Simulation summary

Crystal	Symmetry	System	Functional	Remark	Result	expt.
BaLiPt	P4/nmm	-	DFT-PBEsol	-	G_VRH 18.39 GPa; polycrystalline Young's modulus (Hill) 47.90 GPa; elastic stiffness constant C11 69.92 GPa; elastic stiffness constant C12 33.22 GPa; elastic stiffness constant C13 31.73 GPa; elastic stiffness constant C33 43.21 GPa	-
BaCu2GeS4	I222	-	DFT (r2SCAN)	-	G_VRH 11.30 GPa; polycrystalline Young's modulus (Hill) 30.77 GPa; Hill-averaged Poisson ratio 0.361; longitudinal wave velocity of the polycrystalline aggregate 3.517 km s⁻¹; polycrystalline transverse sound velocity 1.639 km s⁻¹	-
AmBi	R-3m	-	DFT-PBEsol	-	G_VRH 19.70 GPa; polycrystalline Young's modulus (Hill) 51.76 GPa; elastic stiffness constant C11 73.80 GPa; elastic stiffness constant C12 22.87 GPa; elastic stiffness constant C13 42.17 GPa; elastic stiffness constant C33 55.17 GPa	-
Ta3VN5	Cm	-	MACE-MPA-0 (machine-learned potential)	-	G_VRH 98.45 GPa; polycrystalline Young's modulus (Hill) 258.5 GPa; Hill-averaged Poisson ratio 0.313; longitudinal wave velocity of the polycrystalline aggregate 5.679 km s⁻¹; polycrystalline transverse sound velocity 2.963 km s⁻¹; θ_D^el 444.8 K	-
K2CdTiO4	I-4	-	MACE-MPA-0+D3(BJ) (machine-learned potential)	-	G_VRH 14.28 GPa; polycrystalline Young's modulus (Hill) 39.16 GPa; elastic stiffness constant C11 96.84 GPa; elastic stiffness constant C12 33.16 GPa; elastic stiffness constant C13 45.42 GPa; elastic stiffness constant C33 47.11 GPa	-
Se	Pm-3m	-	PET-MAD-S 1.6 (machine-learned potential)	-	G_VRH 17.25 GPa; polycrystalline Young's modulus (Hill) 47.98 GPa; Hill-averaged Poisson ratio 0.391; longitudinal wave velocity of the polycrystalline aggregate 4.049 km s⁻¹; polycrystalline transverse sound velocity 1.714 km s⁻¹; θ_D^el 204.9 K	Se (amorphous): shear modulus = 3.74 GPa (glass, listed for glass transition range), Young's modulus = 10 GPa, Poisson's ratio = 0.315 (ultrasonic sound velocity), longitudinal speed of sound = 1.84 km/s (ultrasonic), transverse speed of sound = 0.96 km/s (290 K); Se (hexagonal, P3121): Debye temperature = 150 K
CsLiTeBr4Cl2	C2	-	DFT-PBEsol	-	G_VRH 4.33 GPa; polycrystalline Young's modulus (Hill) 11.57 GPa; Hill-averaged Poisson ratio 0.337; longitudinal wave velocity of the polycrystalline aggregate 2.278 km s⁻¹; polycrystalline transverse sound velocity 1.128 km s⁻¹	-
MnGeBr4	C2/m	on the lattice of MnGeCl4	r2SCAN+rVV10	-	G_VRH 20.38 GPa; polycrystalline Young's modulus (Hill) 54.34 GPa; highest spin magnetic moment among all atomic sites 4.540 μB; Hill-averaged Poisson ratio 0.333	-
Hf2CrPt	P4/mmm	-	SevenNet-0 (machine-learned potential)	doubtful: it relaxed to a cell whose proportions differ from the given one's by over 8%	G_VRH 40.01 GPa; polycrystalline Young's modulus (Hill) 111.4 GPa; elastic stiffness constant C11 223.3 GPa; elastic stiffness constant C12 154.8 GPa; elastic stiffness constant C13 147.7 GPa; elastic stiffness constant C33 209.1 GPa	-
Na2SnH5F	I4mm	-	SevenNet-0 (machine-learned potential)	doubtful: it relaxed to a cell whose proportions differ from the given one's by over 8%	G_VRH 9.35 GPa; polycrystalline Young's modulus (Hill) 24.75 GPa; elastic stiffness constant C11 45.17 GPa; elastic stiffness constant C12 14.28 GPa; elastic stiffness constant C13 14.56 GPa; elastic stiffness constant C33 34.88 GPa	-
Bi4As2S3	P-3m1	-	SevenNet-l3i5+D3(BJ) (machine-learned potential)	-	G_VRH 21.73 GPa; polycrystalline Young's modulus (Hill) 56.24 GPa; elastic stiffness constant C11 86.15 GPa; elastic stiffness constant C12 32.93 GPa; elastic stiffness constant C13 35.03 GPa; elastic stiffness constant C33 48.19 GPa	-
USi3	Pm-3m	-	MACE-MPA-0 (machine-learned potential)	-	G_VRH 94.63 GPa; polycrystalline Young's modulus (Hill) 230.4 GPa; elastic stiffness constant C11 252.1 GPa; elastic stiffness constant C12 77.58 GPa; elastic stiffness constant C44 99.89 GPa; Hill-averaged Poisson ratio 0.217	-